* La2O2(O2) (space group P21/c): r2SCAN density 6.15 g/cm³, cohesive energy 6.31 eV/atom
* ThZr₂Ge₂N (space group Pmmn): r2SCAN density 8.70 g/cm³, energy above competing phases 107 meV/atom, cohesive energy 6.12 eV/atom, states at Fermi level 0.31 per eV per atom
* Mg₈NbSb₃N₁₂ (space group P2): r2SCAN density 5.33 g/cm³, energy above competing phases 26 meV/atom, cohesive energy 4.23 eV/atom
* Ni₃GaSn₂ (space group P6/mmm): r2SCAN density 8.29 g/cm³, energy above competing phases 42 meV/atom, cohesive energy 4.12 eV/atom, states at Fermi level 0.43 per eV per atom
* NaGaSi₂O₆ (space group Pbca): r2SCAN density 3.90 g/cm³, energy above competing phases 7 meV/atom, cohesive energy 5.72 eV/atom
* Rh3GaSb (space group P4/nmm): r2SCAN density 10.20 g/cm³, energy above competing phases 7 meV/atom, cohesive energy 4.83 eV/atom, states at Fermi level 0.29 per eV per atom
* CsHf8Cu4Si8P4Se4Br (space group Cmmm): r2SCAN+rVV10 density 7.71 g/cm³, energy above competing phases 30 meV/atom, cohesive energy 5.50 eV/atom, states at Fermi level 0.15 per eV per atom
* Sr₂CuO₂I₂ (space group I4/mmm): r2SCAN+U+rVV10 density 5.43 g/cm³, energy above competing phases -33 meV/atom
* KCa₂Nb₃O₁₀ (space group P2₁): r2SCAN density 4.21 g/cm³, cohesive energy 6.35 eV/atom
* TmV₁₇B₃₆ (space group P6/mmm): PBEsol density 5.58 g/cm³, energy above competing phases 21 meV/atom, states at Fermi level 0.37 per eV per atom
* NiCu₁₁Ge₄ (space group P2₁/m): HSE06 density 8.65 g/cm³, energy above competing phases 18 meV/atom
* HfSiSe (space group P4/nmm): r2SCAN density 8.23 g/cm³, energy above competing phases -38 meV/atom, cohesive energy 5.65 eV/atom, states at Fermi level 0.16 per eV per atom; vs measured: density 8.65 g/cm³ (tetragonal, X-ray density)